Calculated properties

wz-AlN with a cation-site B concentration of 8.33% ((0001) film, +2% biaxial strain, one Al$_{44}$B$_4$N$_{48}$ SQS) was studied in r2SCAN (remark: the same calculation in r2SCAN+rVV10 missed its lab check), where its electromechanical coupling kt² equals 10.0 %. Methoxo(methyl)bis(methylcyclopentadienyl)hafnium adsorbed on a full inhibitor layer of (dimethylamino)trimethylsilane (bound by SiMe3(NMe2) + H* → SiC3H9* + C2H7N; 2.5 per nm²) on amorphous HfO2 with 6.7 OH per nm² (1.19 nm² cell, gas at 10 Pa) was studied in transition-state theory on ωB97M-V//r2SCAN+rVV10 (remark: not checked against measurements; one patch of a glass that a learned potential made; with estimated vibrations), where its log10 of the equilibrium fractional coverage by the intact molecule, ignoring reactions (250 °C) equals -6.0. Within ωB97X-D3(BJ), gaseous TaCl4(NEt2)⁻ (doublet, anion of: tetrachloro(diethylamido)tantalum) is found to have a largest Cl-Ta-N angle of 110 degrees. Within RPBE, Sn solute atom at a CSL interface of Cu(111) and Ru(0001) (A = 0.72 nm² per solute, coincidence lattice of 13:12 surface meshes, azimuthal rotation 16.1°, Ru strained by -2.7% and -2.7%) (remark: the same calculation in r2SCAN missed its lab check; an idealized interface, with no sites tried inside the Ru; the conductor would break within itself first) is found to have a Rice-Wang change in the work of separation per solute atom (negative if embrittling) (solute on the Cu fracture surface) of -0.71 eV. Within RPBE//rev-vdW-DF2, monoclinic Ti$_3$O$_5$ in C2/m, No. 12 (remark: not checked against measurements) is found to have a formation energy of -2.76 eV per atom. In experiments on Ti3O5 (C2/m), the formation enthalpy is -2450 kJ/mol (298 K). Within HSE06 on r2SCAN geometries, monoclinic Ga$_2$O$_3$ in C2/m, No. 12 (β-Ga₂O₃ prototype, setting b < c < a, β = 104°, shear in the (100)[001] slip system, other σ$_{ij}$ = 0) (remark: the same calculation in r2SCAN missed its lab check) is found to have an ideal shear strength (estimated at r2SCAN's peak strain) of 15.9 GPa. gaseous GaF3(NCMe) (name: (acetonitrile)trifluorogallium) was studied in ωB97M-V//ωB97X-D3(BJ), where its F 2p share of the orbital emptied by vertical ionization equals 100 % and its root-mean-square radius of the orbital emptied by vertical ionization equals 1.9 Å. A Ge atom (bonded to 1 H at 1.52 Å and 3 Si at 2.41 to 2.42 Å; 0.6 Å into the Si0.75Ge0.25 from the interface) in a stack of SiO$_2$ on the (001) surface of relaxed Si$_{0.75}$Ge$_{0.25}$ was studied in HSE06 ΔSCF (remark: atoms' shifts narrowly missed their lab check; one small model of the interface; the alloy is an ordered stand-in), where its core-level Ge 2p binding-energy shift (relative to the mean line inside the Si0.75Ge0.25) equals 0.20 eV. An In atom (neighbours O at 2.05, 2.07, 2.08, 2.21 and 2.23 Å; nearest metal In at 2.94 Å; 4.87 Å from the defect) at an O vacancy holding two H (charge +1; as H2; the missing O was bonded to 1 In and 2 Ga; nearest metals Ga at 1.8 Å, In at 2.1 Å, Ga at 3.0 Å, Ga at 3.0 Å and Ga at 3.2 Å) in amorphous In-Ga-O with In:Ga = 1:1 was studied in r2SCAN (remark: a learned potential made the glass; it may ionize in a larger cell; this form is never the stable one in HSE06), where its net s spin on the atom (in its PAW sphere) equals 0.006 electrons, its net p spin on the atom (in its PAW sphere) equals 0.002 electrons and its net d spin on the atom (in its PAW sphere) equals 0.001 electrons. hexagonal Zr$_5$CdPb$_3$ in P6$_3$/mcm, No. 193 (after r2SCAN structural relaxation) was studied in HSE06, where its mean Fermi velocity equals 3.84 ×10⁵ m/s. A Cl atom (bonded to Ta, and to Ru of the surface; one of 4 alike) of intact adsorbed TaCl5 on RuAl(110) (clean surface) (surface concentration Γ = 1.00 nm⁻²) was studied in r2SCAN ΔSCF on r2SCAN+rVV10 geometries (remark: its lab check passed, but had no case like this; at best metastable, as a reacted form is lower), where its core-level Cl 2p3/2 binding energy (from the Fermi level, calibrated to one measured line) equals 198.75 eV. Ru$_{Sc}$ in cubic Al$_3$Sc in Pm$\bar{3}$m, No. 221 was studied in r2SCAN + defect scattering theory (remark: not checked against measurements), where its residual resistivity in the dilute limit equals 30.9 μΩ cm per at.%. Within r2SCAN+rVV10, polar orthorhombic (Pca21) HfO2 with Ce on 6.25% of the cation sites (clamped to the polar phase's (001) plane at 0% biaxial strain, in its own lowest orientation, one quasi-random Hf30Ce2O64 cell) is found to have an effective coordination number of Ce of 6.7, a mean bond length of Ce of 2.261 Å, an effective coordination number of Hf of 6.8, a mean bond length of Hf of 2.134 Å, an effective coordination number of O of 3.4 and a mean bond length of O of 2.138 Å. Tricarbonyl(cycloheptatriene)molybdenum adsorbed on a full inhibitor layer of acetylacetone (enol) (bound by Hacac + NH2* → C5H7O2* + NH3; 3.4 per nm²), less one molecule per cell, on amorphous Si3N4 with 4.3 NH2 and 4.3 NH per nm² (1.16 nm² cell, gas at 10 Pa) was studied in transition-state theory on rev-vdW-DF2//r2SCAN+rVV10 (remark: not checked against measurements; one patch of a glass that a learned potential made; the slab has a lower form; with estimated vibrations), where its log10 of the equilibrium fractional coverage by the intact molecule, ignoring reactions (250 °C) equals -8.2. a single gas-phase pair of neutral O and Si atoms (different orbitals for different spins, lowest state found) was studied in scalar-relativistic r2SCAN, where its net number of unpaired spins (0.8 Å apart) equals 0.00, its net number of unpaired spins (0.9 Å apart) equals 0.00, its net number of unpaired spins (1 Å apart) equals 0.00, its net number of unpaired spins (1.1 Å apart) equals 0.00, its net number of unpaired spins (1.2 Å apart) equals 0.00 and its net number of unpaired spins (1.3 Å apart) equals 0.00. Within HSE06 on r2SCAN+rVV10 geometries, polar orthorhombic (Pca21) ZrO2 with Y on 6.25% of the cation sites and compensating vacancies on 1.56% of the O sites ((111) film at +1% biaxial strain, one quasi-random Zr30Y2O63 cell, uniform polarization reversal with oxygen crossing the cation planes, through Pbcm) is found to have a theoretical band gap (at the transition state) of 4.76 eV. An O vacancy (charge +1; the missing O was bonded to 2 Ga and 1 Zn; nearest metals Ga at 1.8 Å, Ga at 2.0 Å, Zn at 2.5 Å, Zn at 3.1 Å and In at 3.3 Å) in amorphous InGaZnO4 (cooled at 270 K/ps) was studied in HSE06 (remark: not checked against measurements; a learned potential made the glass), where its energy relative to the mean of the two neighbouring charge states (positive if this form is never stable) equals 1.48 eV. Within optB88-vdW//rev-vdW-DF2, Br atom transfer from adsorbed SiBrCl$_2$ to the Si-terminated TaSi$_2$(10$\bar{1}$2) surface, leaving SiCl$_2$* (remark: not checked against measurements) is found to have a reaction energy (each species adsorbed separately) of -0.27 eV. Within LAK with a full core hole on r2SCAN geometries, an O atom (of a hydroxyl; neighbours Ga at 2.02 Å (which has 5 O), Zn at 2.07 Å (4 O), In at 2.48 Å (6 O); H at 0.979 Å; 0.98 Å from the defect) at interstitial H (charge +1; as a hydroxyl; nearest metals Ga at 2.5 Å, Zn at 2.6 Å, In at 2.8 Å, In at 2.8 Å and In at 3.0 Å) in amorphous In-Ga-Zn oxide (In:Ga:Zn = 2:2:1) (remark: such values missed their lab check; a learned potential made the glass) is found to have a shift of the onset of the O K-edge absorption (relative to the same atom without the defect) of 2.14 eV and a shift of the centroid of the O K-edge absorption (relative to the same atom without the defect) of 0.71 eV. Within r2SCAN, hexagonal GaN in P6$_3$mc, No. 186 (WZ, isotropic in-plane tensile strain in (10$\bar{1}$0), out-of-plane σ$_{zz}$ = 0) (remark: past the first instability in r2SCAN) is found to have a volume change (at 14% biaxial strain) of 21.6 %, a volume change (at 16% biaxial strain) of 24.9 %, a volume change (at 18% biaxial strain) of 28.5 % and a volume change (at 20% biaxial strain) of 31.7 %. the reaction Pt(MeCp)(CH3)3(g) + 2 SiH3Cl(g) → PtSi(s) + cyclo[C(CH2)CHCHCHCH](g) + SiCl2(g) + 3/2 C2H4(g) + 5 H2(g) was studied in optB88-vdW//rev-vdW-DF2 (remark: this method missed its lab check, putting depositions too far uphill), where its electronic reaction energy equals 1.46 eV, its reaction free energy with each gas at 1 bar (200 °C) equals -2.40 eV, its reaction free energy with each gas at 1 bar (300 °C) equals -3.07 eV and its reaction free energy with each gas at 1 bar (400 °C) equals -3.74 eV. the gas-phase reaction Mo(cyclo[CH2CHCHCHCHCHCH])(CO)2 + SiH(OSiH3)3 → MoH(cyclo[CH2CHCHCHCHCHCH])(Si(OSiH3)3)(CO)2 (second reactant: a molecular model of a hydride; surface modeled: silica) was studied in collision theory for hard spheres 5 Å across (remark: not checked against measurements; no saddle was found, and the real rate may be far lower), where its log10 of an upper bound on the rate constant in cm³ molecule⁻¹ s⁻¹ (100 °C, high-pressure limit) equals -9.7, its log10 of an upper bound on the rate constant in cm³ molecule⁻¹ s⁻¹ (200 °C, high-pressure limit) equals -9.6, its log10 of an upper bound on the rate constant in cm³ molecule⁻¹ s⁻¹ (300 °C, high-pressure limit) equals -9.6 and its log10 of an upper bound on the rate constant in cm³ molecule⁻¹ s⁻¹ (400 °C, high-pressure limit) equals -9.5. Within r2SCAN+rVV10//rev-vdW-DF2, the reaction Ru(CH2CHCHCH2)(CO)3(g) + 3/4 CH3CH(CH3)OH(g) → Ru(s) + 3/4 CH3C(CH2)OH(g) + 1/4 CH2CHCHCH2(g) + 3 CH2CO(g) (remark: this method missed its lab check, putting depositions too far uphill) is found to have an electronic reaction energy of 3.69 eV, a reaction free energy with each gas at 1 bar (200 °C) of 1.66 eV, a reaction free energy with each gas at 1 bar (300 °C) of 1.29 eV and a reaction free energy with each gas at 1 bar (400 °C) of 0.93 eV. the gas-phase ion-pair formation e⁻ + GeMe3(OiPr) → GeMe3⁻ + OiPr⁺ (rearranged) + e⁻ was studied in PBE0-D3(BJ)//ωB97X-D3(BJ) (remark: not checked against measurements), where its thermochemical threshold energy at 0 K equals 8.42 eV. the gas-phase reaction NiMe2(cod) → NiMe(cod) + Me (cod: 1,5-cyclooctadiene) was studied in PBE0-D3(BJ), where its Ni-C distance to the leaving ligand in the reactant equals 1.921 Å, its total Wiberg-Mayer bond order to the leaving ligand equals 0.67, its relaxed force constant of the bond that breaks equals 202 N/m, its Bader charge on the leaving ligand in the reactant equals -0.30 e and its electronic dissociation energy to unrelaxed fragments equals 243 kJ/mol. Within harmonic transition-state theory on r2SCAN+rVV10//rev-vdW-DF2, the elementary step CH$_2$NH$_2$* + * → CH$_2$* + NH$_2$* on Ir(111) (remark: the same calculation in rev-vdW-DF2 missed its lab check on barriers) is found to have a log10 of the forward rate constant in s⁻¹ (200 °C) of -5.7, a log10 of the forward rate constant in s⁻¹ (300 °C) of -2.2, a log10 of the forward rate constant in s⁻¹ (400 °C) of 0.2 and a log10 of the backward rate constant in s⁻¹ (300 °C, per site at unit coverages) of -1.0. The initial uptake of Mo(CO)6 after the inhibitor N,N-dimethylaniline (100 Pa; a full layer wherever it stays) on bare W(110) versus amorphous Si3N4 with 4.3 NH2 and 4.3 NH per nm² (precursor at 10 Pa) was studied in transition-state theory on optB88-vdW//r2SCAN+rVV10 (no better than guessing on published processes) (remark: r2SCAN+rVV10 missed its lab check on sticking probabilities; first steps on ideal surfaces, not a film's selectivity; one patch of a glass that a learned potential made; the slab has a lower form; this approach missed its lab check on selectivity; uptake on W(110) may be too low), where its log10 of the uptake rate on W(110) over that on Si3N4 (150 °C) equals 4.8, its log10 of the uptake rate on W(110) over that on Si3N4 (250 °C) equals 3.4 and its log10 of the uptake rate on W(110) over that on Si3N4 (350 °C) equals 2.5. Within LDA, polar orthorhombic (Pca21) ZrO2 ((111) film at +3% biaxial strain, uniform polarization reversal with oxygen crossing the cation planes, through Pbcm) (remark: not checked against measurements) is found to have a switching barrier of 165.6 meV per formula unit and a spontaneous polarization (half the charge switched along c) of 72.7 μC/cm². the decomposition of surface-bound SiFCH$_3$ to surface-bound CH$_3$ and SiF on silicon-terminated CoSi$_2$(111) was studied in r2SCAN+rVV10//rev-vdW-DF2 (remark: the same calculation in rev-vdW-DF2 missed its lab check), where its activation barrier from the adsorbed reactant equals 1.39 eV. Within CCSD(T)//ωB97X-D3(BJ), electron-impact dissociative attachment of BH$_2$(NH$_3$) gas forming BH(NH$_3$) and H⁻ (remark: not checked against measurements; a ground state's spin is unsure; spin-contaminated) is found to have a thermochemical threshold energy at 0 K of 3.43 eV. a single gas-phase pair of neutral Cl and Cu atoms (lowest-energy electronic state found) was studied in scalar-relativistic r2SCAN, where its highest occupied orbital energy (0.5 Å apart) equals -3.05 eV, its highest occupied orbital energy (0.6 Å apart) equals -5.69 eV, its highest occupied orbital energy (0.7 Å apart) equals -6.03 eV, its highest occupied orbital energy (0.8 Å apart) equals -6.44 eV, its highest occupied orbital energy (0.9 Å apart) equals -6.83 eV and its highest occupied orbital energy (1 Å apart) equals -7.12 eV. the gas-phase dissociation RhClBr2 → RhBr2 + Cl was studied in CCSD(T)//ωB97X-D3(BJ) (remark: not checked against measurements; a ground state's spin is unsure), where its bond dissociation energy at 0 K equals 2.27 eV.